stannite Cu₂CdSiTe₄ in I4̄2m (+1% biaxial strain in the (001) plane) was studied in PET-OMAD-S (machine-learned potential), where its lowest optical-branch frequency at the BZ center (negative for an imaginary mode) equals 41.50 cm^-1.
MoAlGe in P3212 was studied in DFT (PBEsol), where its lowest optical-branch frequency at the BZ center (negative for an imaginary mode) equals 95.33 cm^-1.
As measured, Sr2SiO4 (monoclinic, P21/c) has a refractive index of 1.732 (at 589 nm, middle principal value). Within DFT (r2SCAN), distrontium silicate in I4/mmm is found to have a lowest optical-branch frequency at the BZ center (negative for an imaginary mode) of 149.1 cm^-1, a mean high-frequency relative permittivity of 3.538, an isotropically averaged refractive index n(λ → ∞) of 1.881 and an extraordinary minus ordinary refractive index of -0.014.
Within DFT (r2SCAN), MgGe₂S₂Se in Immm is found to have a lowest optical-branch frequency at the BZ center (negative for an imaginary mode) of -146.6 cm^-1.
Within DFT (r2SCAN), BAl₄As₄Sb in I4̄m2 is found to have a lowest optical-branch frequency at the BZ center (negative for an imaginary mode) of 61.61 cm^-1.
CsYCdBr6 in P312 was studied in DFT (LDA), where its lowest optical-branch frequency at the BZ center (negative for an imaginary mode) equals 20.43 cm^-1.
Within Hartree-Fock+SOC, magnesium germanium diarsenide in I4̄2d (at 1.5 GPa) is found to have a lowest optical-branch frequency at the BZ center (negative for an imaginary mode) of 103.1 cm^-1.
Within PET-MAD-S 1.6 (machine-learned potential), AgCu₂ intermetallic in I4/mcm is found to have a lowest optical-branch frequency at the BZ center (negative for an imaginary mode) of -60.37 cm^-1.
antimony sulfide bromide in C2/m was studied in r2SCAN+D3(BJ), where its lowest optical-branch frequency at the BZ center (negative for an imaginary mode) equals 30.43 cm^-1.
Rb2K3AgO2Te in Pmm2 was studied in DFT (r2SCAN), where its lowest optical-branch frequency at the BZ center (negative for an imaginary mode) equals 52.50 cm^-1, its mean high-frequency relative permittivity equals 3.214 and its isotropically averaged refractive index n(λ → ∞) equals 1.793.
Within rVV10, PtTeBr2 in P21/m is found to have a lowest optical-branch frequency at the BZ center (negative for an imaginary mode) of 35.02 cm^-1.
Hg₄S₃Se in Pmn2₁ was studied in DFT (r2SCAN), where its lowest optical-branch frequency at the BZ center (negative for an imaginary mode) equals 17.55 cm^-1.
Within DFT (r2SCAN), Al4NP3 in P3m1 is found to have a lowest optical-branch frequency at the BZ center (negative for an imaginary mode) of 86.71 cm^-1.
Within DFT (r2SCAN), CuGa₃P₂Te₂ in P4̄m2 (on the lattice of CuGa3P2Se2) is found to have a lowest optical-branch frequency at the BZ center (negative for an imaginary mode) of 37.53 cm^-1.
Within DFT (PBEsol), the calcium bismuth zirconium oxide CaBi₂ZrO₆ in R3 (at 6 GPa) is found to have a lowest optical-branch frequency at the BZ center (negative for an imaginary mode) of 92.94 cm^-1, a mean high-frequency relative permittivity of 5.941, an isotropically averaged refractive index n(λ → ∞) of 2.437 and an extraordinary minus ordinary refractive index of -0.092.
Within DFT (r2SCAN), Cs₄H₄TeS₃ in Cm is found to have a lowest optical-branch frequency at the BZ center (negative for an imaginary mode) of 21.99 cm^-1.
Within rVV10, Bi₃AsS₃Te₃ in Pm (on the lattice of Bi3SbS3Te3) is found to have a lowest optical-branch frequency at the BZ center (negative for an imaginary mode) of -139.8 cm^-1.
Zr5Co in P4/mmm (+4.5% shear strain between [100] and [001]) was studied in DFT (r2SCAN), where its lowest optical-branch frequency at the BZ center (negative for an imaginary mode) equals 58.70 cm^-1.
the hafnium niobium tungsten carbide HfNbW₂C₄ in Cmmm was studied in PET-MAD-S 1.6 (machine-learned potential), where its lowest optical-branch frequency at the BZ center (negative for an imaginary mode) equals -99.04 cm^-1.
PdGaSn intermetallic in F4̄3m (on the lattice of PdAlSn) was studied in PET-OMAD-S (machine-learned potential), where its lowest optical-branch frequency at the BZ center (negative for an imaginary mode) equals 139.0 cm^-1.
CoNiCuSn₂ intermetallic in P3m1 (+2% biaxial strain in the (11-20) plane, other dimensions held) was studied in DFT (r2SCAN), where its lowest optical-branch frequency at the BZ center (negative for an imaginary mode) equals 96.39 cm^-1.
Within DFT (r2SCAN), Hf₂MoIn intermetallic in P4/mmm (at 4 GPa) is found to have a lowest optical-branch frequency at the BZ center (negative for an imaginary mode) of 96.15 cm^-1.
MgSc₂CSn in P4/mmm was studied in BEEF-vdW, where its lowest optical-branch frequency at the BZ center (negative for an imaginary mode) equals 138.7 cm^-1.
Within DFT (r2SCAN), RbPtO₆I in P312 is found to have a lowest optical-branch frequency at the BZ center (negative for an imaginary mode) of 68.94 cm^-1, a mean high-frequency relative permittivity of 3.701, an isotropically averaged refractive index n(λ → ∞) of 1.924 and an extraordinary minus ordinary refractive index of -0.523.
TiCo₇ intermetallic in Fm3̄m (on the lattice of TiRh7) was studied in DFT (PBEsol) (remark: doubtful), where its lowest optical-branch frequency at the BZ center (negative for an imaginary mode) equals 18.81 cm^-1.
PtNiGe2Si2 in R-3m (+1.2% uniaxial strain along [0001]) was studied in MACE-MPA-0 (machine-learned potential), where its lowest optical-branch frequency at the BZ center (negative for an imaginary mode) equals 32.52 cm^-1.
the sodium cadmium fluoride Na₃CdF₆ in R3 was studied in DFT (PBEsol), where its lowest optical-branch frequency at the BZ center (negative for an imaginary mode) equals 118.7 cm^-1.
Within DFT (r2SCAN), IrCu₃Al₂ intermetallic in Cmmm is found to have a lowest optical-branch frequency at the BZ center (negative for an imaginary mode) of 125.2 cm^-1.
Within DFT (PBEsol), PtNi₂Ga intermetallic in I4̄m2 is found to have a lowest optical-branch frequency at the BZ center (negative for an imaginary mode) of 132.7 cm^-1.
Within DFT (r2SCAN), SrSbS₂Cl in C2/m is found to have a lowest optical-branch frequency at the BZ center (negative for an imaginary mode) of 10.84 cm^-1, a mean high-frequency relative permittivity of 5.075 and an isotropically averaged refractive index n(λ → ∞) of 2.253.
Within PET-MAD-S 1.6 (machine-learned potential), Sc₃Rh₂Pt intermetallic in P4/mmm is found to have a lowest optical-branch frequency at the BZ center (negative for an imaginary mode) of 76.80 cm^-1.
the zinc hafnium nitride ZnHfN₂ in R3̄m was studied in PET-MAD-S 1.6 (machine-learned potential), where its lowest optical-branch frequency at the BZ center (negative for an imaginary mode) equals 74.63 cm^-1.